Calculated properties

optB88-vdW//rev-vdW-DF2 gives the reaction SiI3CH3* → CH3* + SiI3* on Si-terminated hexagonal MoSi2(10-11) (remark: the same calculation in rev-vdW-DF2 missed its lab check) an activation barrier from the adsorbed reactant of 1.60 eV and an energy of the transition state relative to the gas-phase reactant of 0.76 eV.

optB88-vdW//rev-vdW-DF2 gives the decomposition of SiH₃Cl* to SiH₃* + Cl* over Ni/Si-terminated NiSi(111) in the presence of coadsorbed CH₂CHCH₂ (1.7 nm⁻²) (1.16 nm² cell) (remark: the same calculation in rev-vdW-DF2 missed its lab check on clean surfaces' barriers) an activation barrier from the adsorbed reactant of 0.21 eV, a reverse activation barrier from the separately adsorbed products of 1.58 eV and an energy of the transition state relative to the gas-phase reactant of -0.23 eV.

r2SCAN+rVV10//rev-vdW-DF2 gives the dissociation of adsorbed CH₃CNCH₃ into adsorbed CH₃CNCH₂ and H on the Co/Si-terminated CoSi₂(110) surface (remark: the same calculation in rev-vdW-DF2 missed its lab check) an activation barrier from the adsorbed reactant of 1.10 eV.

optB88-vdW//rev-vdW-DF2 predicts that C₂H₆* → C₂H₅* + H* on the Al-terminated D0₂₃ ZrAl₃(110) surface (remark: the same calculation in rev-vdW-DF2 missed its lab check) has an activation barrier from the adsorbed reactant of 1.38 eV and an energy of the transition state relative to the gas-phase reactant of 1.12 eV.

optB88-vdW//rev-vdW-DF2 predicts that the reaction ScCp3* → ScCp2* + (Cp)* on Al/Sc-terminated Al3Sc(111) precovered with 2.5 CH3CH(CH2)CH3 per nm² (2.03 nm² cell) (remark: the same calculation in rev-vdW-DF2 missed its lab check on clean surfaces' barriers; the barrier may be too high, as the path starts above the reactants' lowest state; only an estimate, as no saddle converged) has an activation barrier from the adsorbed reactant of 0.66 eV.

optB88-vdW//rev-vdW-DF2 predicts that the reaction cyclo[CH2CH2CH2CHCH2CH2CHCH]* → cod* + H* on Al/Cu-terminated θ-CuAl2(101) (cod: 1,5-cyclooctadiene) (remark: the same calculation in rev-vdW-DF2 missed its lab check; the barrier may be too low, as DFT didn't follow the whole path) has an activation barrier from the adsorbed reactant of 1.38 eV.

optB88-vdW//rev-vdW-DF2 gives the reaction AlH2(hfac)* → AlH(hfac)* + H* on Cu(111) (hfac: hexafluoroacetylacetonate) (remark: the same calculation in rev-vdW-DF2 missed its lab check; a bond is so stretched that an adsorbate may be little more than its pieces; the saddle is mainly another motion than the bond's breaking) an activation barrier from the adsorbed reactant of 0.02 eV.

r2SCAN+rVV10//rev-vdW-DF2 predicts that the elementary step Ru(dmbd)(CO)₃* → Ru(CO)₃* + dmbd* on the Ru(101̄5) surface (dmbd: 2,3-dimethylbutadiene) (remark: the same calculation in rev-vdW-DF2 missed its lab check; it probably has a faster way to split; DFT didn't follow the whole path) has an activation barrier from the adsorbed reactant of 0.55 eV and an energy of the transition state relative to the gas-phase reactant of -5.05 eV.

optB88-vdW//rev-vdW-DF2 gives the reaction Pt(CH3)2(CO)2* → Pt(CH3)(CO)2* + CH3* on Si-terminated PtSi(011) (axes b < a < c) precovered with 2.5 H per nm² (1.58 nm² cell) (remark: the same calculation in rev-vdW-DF2 missed its lab check on clean surfaces' barriers; it may split as it lands) an activation barrier from the adsorbed reactant of 0.23 eV.

r2SCAN+rVV10//rev-vdW-DF2 gives WOF* dissociation to WF* + O* over O-precovered (9.6 nm⁻²), Si-terminated tetragonal WSi₂(112) (1.24 nm² cell) (remark: the same calculation in rev-vdW-DF2 missed its lab check on clean surfaces' barriers; the surface itself rearranges; the layer rearranges into a higher form than its reference, and a lower one may exist; the layer has a lower arrangement that the search missed; the barrier may be too high, as the path starts above the reactants' lowest state; the saddle has no imaginary mode on a rigid slab; the search may have missed a lower arrangement of the layer; may include a further rebuilding of the surface; the barrier may be too low, as DFT didn't follow the whole path) an activation barrier from the adsorbed reactant of 2.13 eV.

rev-vdW-DF2 predicts that H elimination from adsorbed Rh(hfac)(CO)₂, Rh(hfac)(CO)₂* → Rh(CF₃C(O)CC(CF₃)O)(CO)₂* + H*, on Rh(211) at an Si precoverage of 4.5 nm⁻² (1.78 nm² cell, hfac: hexafluoroacetylacetonate) (remark: this method missed its lab check on clean surfaces' barriers) has an activation barrier from the adsorbed reactant of 0.84 eV and an energy of the transition state relative to the gas-phase reactant of -2.56 eV.

r2SCAN+rVV10//rev-vdW-DF2 gives the reaction cyclo[CH2CHCHCHCHCHCHCH]* → cyclo[CHCHCHCHCHCHCHCH]* + H* on Al/Cu-terminated η2-CuAl(001) (axes b < c < a) (remark: the same calculation in rev-vdW-DF2 missed its lab check) an activation barrier from the adsorbed reactant of 0.94 eV.